DFT results

Within ωB97M-V//ωB97X-D3(BJ), gaseous Ta(NH2)4 (name: tetraamidotantalum) is found to have a Ta 5d component of the MO emptied upon vertical ionization of 83 %, a H 1s component of the MO emptied upon vertical ionization of 13 % and a r_rms (ionized orbital, vertical ionization) of 1.5 Å.